First-principles data

With r2SCAN, we obtain for Ba2TbOsO6 (Fm-3m) an E_f of -2.8 eV per atom.